formula, case, theory, remark, log10 k_fwd (s⁻¹) at 200 °C, log10 k_fwd (s⁻¹) at 300 °C, log10 k_fwd (s⁻¹) at 400 °C
reaction chd* → cyclo[CH2CHCHCHCHCH]* + H* on Rh(111) precovered with 3.0 CH2CHCH2 per nm², "1.01 nm² cell, chd: 1,3-cyclohexadiene", harmonic transition-state theory on r2SCAN+rVV10//rev-vdW-DF2, "the same calculation in rev-vdW-DF2 missed its lab check on clean surfaces' barriers; the layer rearranges into a higher form than its reference, and a lower one may exist; the barrier may be too high, as the path starts above the reactants' lowest state; the slab's lower magnetic state isn't used; may be too fast, as any rise to the separated fragments isn't counted", 10.3, 10.8, 11.2